Task: estimate the detailed balance with unit sticking on optB88-vdW//rev-vdW-DF2 result for CoI2 on Co/Si-terminated CoSi(100) (remark: the same calculation in rev-vdW-DF2 missed its lab check on binding energies).
Answer: log10 of the desorption rate constant in s⁻¹ (200 °C) -27.5, log10 of the desorption rate constant in s⁻¹ (300 °C) -19.6 and log10 of the desorption rate constant in s⁻¹ (400 °C) -14.0

Task: estimate the detailed balance with unit sticking on RPBE//rev-vdW-DF2 result for the NH3 adsorbate on Mo(321) (remark: the same calculation in rev-vdW-DF2 missed its lab check on binding energies).
Answer: log10 of the desorption rate constant in s⁻¹ (200 °C) 7.9, log10 of the desorption rate constant in s⁻¹ (300 °C) 9.1 and log10 of the desorption rate constant in s⁻¹ (400 °C) 9.9

Q: What does detailed balance with unit sticking on r2SCAN+rVV10//rev-vdW-DF2 give for the P(CH3)3 adsorbate on Cu(111) (remark: the same calculation in rev-vdW-DF2 missed its lab check on binding energies)?
A: The log10 of the desorption rate constant in s⁻¹ (200 °C) is -1.5, the log10 of the desorption rate constant in s⁻¹ (300 °C) is 1.5 and the log10 of the desorption rate constant in s⁻¹ (400 °C) is 3.7.

Task: estimate the detailed balance with unit sticking on rev-vdW-DF2 result for the HCHO adsorbate on Ru(10-15) (remark: this method missed its lab check on binding energies).
Answer: log10 of the desorption rate constant in s⁻¹ (200 °C) -2.0, log10 of the desorption rate constant in s⁻¹ (300 °C) 1.2 and log10 of the desorption rate constant in s⁻¹ (400 °C) 3.4